Calculated properties

Calculations on a Pb dopant on a Sb site (Pb_Sb) (site 2 of 2) in a sheet of GeSb2SeTe3 (biaxially strained in plane by +1%, doped at 1 in 8) with DFT-PBEsol yield an a of 4.167 Å, a thickness t measured between outermost atomic centres of 10.80 Å, a mean distance between the dopant and its 6 nearest neighbours of 3.137 Å and a relative change in area per atom of 0.000 %.
Calculations on a neutral Sb vacancy in In3PAsSb (P3m1) (24-atom cell) with DFT-PBEsol yield an average outward movement of the atoms coordinating the defect site of -0.250 Å and a maximum displacement of a host atom from its unrelaxed position of 0.479 Å.